Calculated properties

Formula, Space group, Case, Functional, Remark, ΔE_f [eV]
Y₆FeIn₂, "P6̄2m, #189", "In(Y)× center (14-fold site), 27-atom supercell, referenced to the pure elements", HSE06, doubtful: it includes the strain energy of another functional's geometry, -0.40
Ge₇C, "P4̄3m, #215", "V(Ge)× center (next to 1 C), 32-atom supercell, C-rich conditions", rSCAN, doubtful: it includes the strain energy of another functional's geometry, 2.22
Ti2NbRu6Al3, C2/m, "neutral Ru vacancy (next to 4 Al, 1 Nb and 3 Ti), 24-atom cell, from the pure elements", PBEsol, -, 2.46
La₂NbIr₄Ge₃, "P4̄m2, #115", "V(Ge)× center (4-fold site), 30-atom supercell, referenced to the pure elements", r2SCAN+SOC, doubtful: it includes the strain energy of another functional's geometry, 3.35
In₄Ga₂As₅Sb, "P1, #1", "V(In)× center (site 1 of 4), 24-atom supercell, referenced to the pure elements", r2SCAN+rVV10, doubtful: it includes the strain energy of another functional's geometry, 3.63
Nb₃Mo₉Al₄, "P4̄m2, #115", "Mo(Al)× center (next to 10 Mo and 2 Nb), 32-atom supercell, referenced to the pure elements", PBEsol, -, 1.27
TlCr5S8, C2/m, "neutral Cr vacancy (site 1 of 3), 28-atom cell, from the pure elements", r2SCAN, not the ground state, 4.55
Fe₇Ir, "I4/mmm, #139", "V(Fe)× center (site 3 of 3), 32-atom supercell, Ir-rich conditions", SevenNet-l3i5 (machine-learned potential), -, 1.27
In₅Ga₃Se₄S₄, "P3m1, #156", "V(Ga)× center (site 2 of 3), 48-atom supercell, referenced to the pure elements", SOGGA, doubtful: it includes the strain energy of another functional's geometry, 2.97
Pb7S2Se2Te3, P-1, "neutral Se-on-Te antisite (site 2 of 2), 28-atom cell, from the pure elements", SOGGA, doubtful: it includes the strain energy of another functional's geometry, -0.17
V6IrGe, Pm-3, "neutral Ir vacancy, 32-atom cell, from the pure elements", LDA, doubtful: it includes the strain energy of another functional's geometry, 5.36
WMo₂VS₈, "P6̄m2, #187", "Va(S)× center (site 4 of 4), 36-atom supercell, referenced to the pure elements", r2SCAN+rVV10, -, 1.71
MgY₂HfO₆, "R3, #146", "V(Mg)× center, 40-atom supercell, referenced to the pure elements", r2SCAN+D3(BJ), doubtful: the cell isn't fully relaxed, 9.94
HZn₂BO₄, "P2₁, #4", "V(Zn)× center (site 2 of 2), 32-atom supercell, referenced to the pure elements", SOGGA, doubtful: it includes the strain energy of another functional's geometry, 5.94
La3Rh4Ga2, C2/m, "neutral La interstitial, 27-atom cell, from the pure elements", r2SCAN+SOC, doubtful: it includes the strain energy of another functional's geometry, 1.91
MgV2Ga4, I4/mmm, "neutral Ga vacancy, 28-atom cell, from the pure elements", r2SCAN, -, 1.32
Mg₉InSn₂, "P4/mmm, #123", "Hᵢ× center, 24-atom supercell, referenced to the pure elements", AM05, doubtful: it includes the strain energy of another functional's geometry, 0.08
Y₂Pt₃ZnGa₄, "P4̄m2, #115", "V(Ga)× center (site 3 of 3), 30-atom supercell, referenced to the pure elements", r2SCAN, -, 1.70
CuGe, "P6₃/mmc, #194", "Cu(Ge)× center, 32-atom supercell, Ge-rich conditions", PET-OMat-S (machine-learned potential), -, 0.42
Sc₄SnC₂Sb, "P6̄m2, #187", "V(Sc)× center (site 1 of 2), 32-atom supercell, referenced to the pure elements", PBEsol, doubtful, 5.11
Ga₃AlPAs₃, "Pc, #7", "Gaᵢ× center, 32-atom supercell, referenced to the pure elements", TM, doubtful: it includes the strain energy of another functional's geometry, 2.19
YCd2SbO6, R3, "neutral Cd vacancy (site 2 of 2), 40-atom cell, from the pure elements", PET-OMat-S (machine-learned potential), -, 4.55
Cu₈In₃Sn, "P3m1, #156", "V(In)× center (next to 12 Cu and 4 In), 36-atom supercell, referenced to the pure elements", PBEsol, -, 0.37
In₃As₂Sb, "P3̄m1, #164", "In(As)× center, 24-atom supercell, referenced to the pure elements", LDA, -, 0.49